First-principles data

compound, case, theory, remark, result
low-cristobalite SiO2 (101) facet terminated by single silanols at 4.9/nm², "C atom (in C6H18N3Zr; bonded to 2 H, N and C; one of 2 alike) of the adsorbed product of the step O-Zr(NEtMe)3* + NH3 → O-Zr(NH2)(NEtMe)2* + HNEtMe (earlier: Zr(NEtMe)4 binds at O-H and loses NEtMe as HNEtMe), coverage 0.61 per nm²", r²SCAN on r²SCAN+rVV10 geometries, the product may have lower forms, "atoms-in-molecules (AIM) charge on C in the ground state 0.46 e; final-state Bader charge of C, including the core-hole charge -0.73 e; ΔN_Bader of the adsorbate (core-hole state minus ground state, overestimates charge transfer) 0.07; max–min spread in initial-state C 1s chemical shifts among like atoms 0.07 eV"
adsorbate-free W (110) facet, "C atom (in CH3; bonded to 3 H, and to 3 W of the surface; one of 2 alike) of the adsorbed product of the step AlMe2* → AlMe* + Me* (earlier: AlMe3 monomer dissociates at its bond to Me), coverage 0.88 per nm²", r²SCAN on r²SCAN+rVV10 geometries, the product may have lower forms, "atoms-in-molecules (AIM) charge on C in the ground state -0.67 e; final-state Bader charge of C, including the core-hole charge -1.31 e; ΔN_Bader of the adsorbate (core-hole state minus ground state, overestimates charge transfer) 0.63"
bare (11-20) face of 4H-SiC, "surface C atom (bonded to H and 3 Si; level with the adsorbate-free surface's top heavy atom) beside reacted HCl (split into Cl (on Si) and H (on C)), coverage 0.93 per nm²", r²SCAN on r²SCAN+rVV10 geometries, other products may be lower, "atoms-in-molecules (AIM) charge on C in the ground state -2.15 e; final-state Bader charge of C, including the core-hole charge -2.08 e"
"hydroxylated hexagonal La2O3(0001), with 10.0 OH per nm²", "C atom (in C3H8AlO2; bonded to 3 H and C; one of 2 alike) of the adsorbed product of the step O-AlMe(OiPr)* + H2O → O-Al(OH)(OiPr)* + CH4 (earlier: AlMe2(OiPr) monomer binds at O-H and loses Me as CH4), coverage 0.83 per nm²", r²SCAN on r²SCAN+rVV10 geometries, "one of several forms of this termination; the surface is metastable, as it has a lower form; the product may have lower forms", atoms-in-molecules (AIM) charge on C in the ground state -0.01 e
"HfO2(001) (monoclinic, fluorinated, bridging F: 7.6 nm⁻²)", "C atom (bonded to 3 H and N; one of 8 alike) of intact adsorbed Hf(NMe2)4, coverage 0.95 per nm²", r²SCAN on r²SCAN+rVV10 geometries, "one of several forms of this termination; the surface is metastable, as it has a lower form", "atoms-in-molecules (AIM) charge on C in the ground state 0.31 e; final-state Bader charge of C, including the core-hole charge -0.81 e; ΔN_Bader of the adsorbate (core-hole state minus ground state, overestimates charge transfer) 0.15; max–min spread in initial-state C 1s chemical shifts among like atoms 0.42 eV"
amorphous Al2O3 with 7.2 OH groups/nm², "C atom (bonded to 2 H, O and C; one of 3 alike) of intact adsorbed (3-aminopropyl)triethoxysilane, coverage 0.45 per nm²", r²SCAN on r²SCAN+rVV10 geometries, "one small patch, and a learned potential made the glass; the surface is metastable, as it has a lower form", "atoms-in-molecules (AIM) charge on C in the ground state 0.46 e; final-state Bader charge of C, including the core-hole charge -0.60 e; ΔN_Bader of the adsorbate (core-hole state minus ground state, overestimates charge transfer) 0.07; max–min spread in initial-state C 1s chemical shifts among like atoms 0.35 eV"